Calculated properties

Q: What does r2SCAN-D4//PBE0-D3(BJ) give for the gas-phase reaction WCl5(NH2) → WCl4(NH2) + Cl?
A: The reaction enthalpy for bond cleavage at 298 K is 215.2 kJ mol⁻¹.

Task: estimate the r2SCAN with a full core hole result for an O atom (neighbours Zn at 1.96 Å (which has 4 O), Zn at 1.98 Å (4 O), In at 2.19 Å (6 O), In at 2.22 Å (4 O); 2.51 Å from the defect) at an O vacancy (charge 0; the missing O was bonded to 2 In and 1 Zn; nearest metals In at 1.6 Å, In at 1.7 Å, Zn at 2.2 Å, Ga at 3.2 Å and Zn at 3.3 Å) in low-density amorphous InGaZnO₄ (5.24 g/cm³) (broadened by 1 eV, energy scale aligned to the experimental peak of ZnO) (remark: not checked against measurements; a learned potential made the glass).
Answer: absolute height of the 1st of 2 peaks in the oxygen K-edge absorption spectrum 1.00 Mb and O K-edge XAS peak cross-section (peak 2 of 2) 0.77 Mb

Task: estimate the rev-vdW-DF2 result for the band of the umbrella of SiH3 bonded to O (one mode per cell) at the reacting site after the step O-H* + SiH3(NiPr2) → O-SiH3* + HNiPr2 on a-SiO₂ with 4.1 surface OH sites per nm² (lateral cell size 1.5 nm²) (remark: such values missed their lab check in r2SCAN+rVV10; one small patch, and a learned potential made the glass; the product may have lower forms).
Answer: harmonic vibrational frequency 947 cm⁻¹

Q: What does TASK give for O vacancy with added N near the amorphous HfO₂/amorphous InGa₃Zn₂O₈ interface (z = 2.5 Å into amorphous InGa₃Zn₂O₈, with z = 0 at interface 1) (remark: one site in one model; a metastable level in HSE06; includes a wider rearrangement of the stack; the same calculation in HSE06 missed its lab check)?
A: The (+3/+2) charge transition level above the VBM of amorphous InGa₃Zn₂O₈ is 1.44 eV and the (+2/+1) charge transition level above the VBM of amorphous InGa₃Zn₂O₈ is 1.27 eV.

Q: What does DFT-HSE06 give for Ga₂V₃N (P4₁32) (relaxed using the r2SCAN functional) (remark: a lower, magnetic state may exist)?
A: The ballistic conductance per unit area across the (001) plane is 0.130 ×10¹⁵ S/m², the ballistic conductance per unit area across the (110) plane is 0.129 ×10¹⁵ S/m² and the ballistic conductance per unit area across the (111) plane is 0.131 ×10¹⁵ S/m².

Task: estimate the ωB97M-V//ωB97X-D3(BJ) result for the gas-phase dissociative electron attachment e⁻ + Ir(EtCp)2 → Ir(EtCp)⁻ + EtCp (remark: not checked against measurements).
Answer: thermochemical threshold at 0 K 3.57 eV

Task: estimate the RPBE result for interfacial Al in the Mo(110)/N-TiN(111) coincidence interface (N-terminated TiN) (one solute per 0.98 nm² of interface, lattice-matched at 14:13 surface cells with a 0.8° twist, mismatch strain of 0.2% and -2.7% taken up by TiN) (remark: not checked against measurements; an idealized interface, with no sites tried inside the TiN).
Answer: lowest segregation energy, referenced to a substitutional site in bulk Mo (negative values favour segregation) -0.11 eV

Task: estimate the r2SCAN ΔSCF on r2SCAN+rVV10 geometries result for a C atom (in C5H2F6O2; bonded to H and 2 C) of reacted hexafluoroacetylacetone (enol) (inserted into a surface Si-Si bond) on Si(100)-2×1 surface saturated with H–Si–Si–OH dimers, all oriented the same way within a row (areal coverage of 0.85 per square nanometer) (remark: not checked against measurements; other products may be lower).
Answer: C 1s binding energy shift vs. C bound to H and 2 C in gaseous hexafluoroacetylacetone -2.44 eV, initial-state part of the C 1s shift (relative to C bonded to H and 2 C in gaseous Hhfac) -0.72 eV and final-state (screening) part of the C 1s shift (relative to C bonded to H and 2 C in gaseous Hhfac) -1.72 eV